Calculated properties

An O atom (bonded to 1 In, 1 Ga and 2 Zn at 1.83 to 2.61 Å) in am-InGaZnO4 (quenched structure 7, no defects) was studied in DFT (r2SCAN) (remark: such values missed their lab check; a learned potential made the glass), where its ¹⁷O NMR quadrupolar coupling parameter C_Q equals -3.68 MHz and its η (EFG) equals 0.75.
Within DFT (r2SCAN), an O atom (neighbours Ga at 1.87 Å (which has 4 O), Ga at 1.89 Å (4 O), In at 2.11 Å (5 O); 2.23 Å from the defect) at an O vacancy (charge 0; the missing O was bonded to 3 Ga; nearest metals Ga at 1.5 Å, Ga at 1.6 Å, Ga at 2.3 Å, In at 3.1 Å and Ga at 3.4 Å) in amorphous In-Ga oxide (In:Ga = 1:5) (remark: such values missed their lab check; a learned potential made the glass) is found to have a ¹⁷O NMR quadrupolar coupling parameter C_Q of 5.66 MHz and a η (EFG) of 0.71.
An O atom (bonded to 3 In; 3.55 Å from the defect) at an O vacancy holding two H (charge +2; as one H on metal and a hydroxyl; the missing O was bonded to 4 In; nearest metals In at 2.0 Å, In at 2.1 Å, In at 2.4 Å, In at 2.6 Å and In at 3.5 Å) in amorphous oxide of In and Zn in the atomic ratio 1:1 was studied in HSE06 on r2SCAN geometries (remark: such values missed their lab check; a learned potential made the glass), where its ¹⁷O NMR quadrupolar coupling parameter C_Q equals 5.24 MHz.
An O atom (bonded to 2 In and 2 Zn; 2.72 Å from the defect) at an O vacancy holding two H (charge +2; as one H on metal and a hydroxyl; the missing O was bonded to 3 In and 1 Zn; nearest metals In at 2.0 Å, Zn at 2.1 Å, In at 2.3 Å, In at 2.7 Å and Ga at 3.1 Å) in amorphous indium gallium zinc oxide with an atomic ratio of In:Ga:Zn = 4:2:3 was studied in HSE06 on r2SCAN geometries (remark: such values missed their lab check; a learned potential made the glass), where its ¹⁷O NMR quadrupolar coupling parameter C_Q equals 2.71 MHz.
Within HSE06 on r2SCAN geometries, an O atom (bonded to 2 In and 2 Zn; to 2 In and 1 Zn without the defect; 3.25 Å from the defect) at an O vacancy holding one H (charge -1; as H on metal; the missing O was bonded to 2 In and 1 Zn; nearest metals In at 1.6 Å, In at 2.1 Å, In at 2.2 Å, Zn at 2.6 Å and Zn at 3.1 Å) in amorphous indium gallium zinc oxide with an atomic ratio of In:Ga:Zn = 3:1:1 (remark: such values missed their lab check; a learned potential made the glass; it may ionize in a larger cell; metals trap two of the electrons, and in HSE06 such forms are almost never as stable as charge +1) is found to have a ¹⁷O NMR quadrupolar coupling parameter C_Q of 2.23 MHz.
An O atom (bonded to 3 Ga; 2.57 Å from the defect) at an O vacancy holding two H (charge 0; as two H on metals; the missing O was bonded to 4 Ga; nearest metals Ga at 1.6 Å, Ga at 2.1 Å, Ga at 2.3 Å, Ga at 2.3 Å and Ga at 3.2 Å) in amorphous oxide of In and Ga in the atomic ratio 1:2 was studied in LAK on r2SCAN geometries (remark: such values missed their lab check; a learned potential made the glass), where its ¹⁷O NMR quadrupolar coupling parameter C_Q equals 5.00 MHz.
Within DFT (r2SCAN), an O atom (bonded to 1 In and 3 Zn; to 1 In and 2 Zn without the defect; 3.37 Å from the defect) at interstitial H (charge +1; as a hydroxyl; nearest metals Zn at 2.4 Å, Zn at 2.6 Å, Zn at 2.6 Å, In at 2.7 Å and Zn at 2.8 Å) in amorphous oxide of In and Zn in the atomic ratio 1:2 (remark: such values missed their lab check; a learned potential made the glass) is found to have a ¹⁷O NMR quadrupolar coupling parameter C_Q of -2.26 MHz and a η (EFG) of 0.75.
An O atom (bonded to 1 In and 2 Zn; 3.82 Å from the defect) at interstitial H (charge -1; as H on metal; nearest metals Zn at 1.7 Å, In at 2.0 Å, Zn at 2.4 Å, Zn at 3.1 Å and Ga at 3.3 Å) in amorphous indium gallium zinc oxide with an atomic ratio of In:Ga:Zn = 1:1:4 was studied in DFT (r2SCAN) (remark: such values missed their lab check; a learned potential made the glass; usually not the lowest form at this charge), where its ¹⁷O NMR quadrupolar coupling parameter C_Q equals 4.42 MHz and its η (EFG) equals 0.57.
Within LAK on r2SCAN geometries, an O atom (bonded to 3 In; 2.67 Å from the defect) at an O vacancy holding one H (charge +1; as H on metal; the missing O was bonded to 3 In and 1 Ga; nearest metals Ga at 1.8 Å, In at 2.3 Å, In at 2.4 Å, In at 2.8 Å and In at 3.7 Å) in amorphous oxide of In and Ga in the atomic ratio 3:1 (remark: such values missed their lab check; a learned potential made the glass) is found to have a ¹⁷O NMR quadrupolar coupling parameter C_Q of 5.10 MHz.
Within r2SCAN with semicore states, an O atom (bonded to 2 In and 2 Zn at 1.98 to 2.27 Å) in amorphous indium gallium zinc oxide with an atomic ratio of In:Ga:Zn = 5:1:6 (quenched structure 3, no defects) (remark: such values missed their lab check; a learned potential made the glass; the sign means little, as η is near 1) is found to have a ¹⁷O NMR quadrupolar coupling parameter C_Q of 2.66 MHz.
Within DFT (r2SCAN), an O atom (bonded to 2 Ga and 1 Zn; 3.54 Å from the defect) at interstitial H (charge -1; as H on metal; nearest metals Ga at 1.7 Å, Ga at 2.0 Å, Ga at 2.5 Å, Zn at 2.9 Å and Ga at 3.1 Å) in amorphous oxide of Ga and Zn in the atomic ratio 5:1 (remark: such values missed their lab check; a learned potential made the glass; usually not the lowest form at this charge) is found to have a ¹⁷O NMR quadrupolar coupling parameter C_Q of 5.37 MHz and a η (EFG) of 0.15.
An O atom (bonded to 4 In; 2.81 Å from the defect) at interstitial H (charge -1; as H on metal; nearest metals In at 1.7 Å, In at 2.2 Å, Zn at 2.3 Å, Zn at 3.4 Å and In at 3.5 Å) in amorphous indium gallium zinc oxide with an atomic ratio of In:Ga:Zn = 10:1:1 was studied in HSE06 on r2SCAN geometries (remark: such values missed their lab check; a learned potential made the glass; usually not the lowest form at this charge; includes a lasting rearrangement of the glass), where its ¹⁷O NMR quadrupolar coupling parameter C_Q equals 2.37 MHz.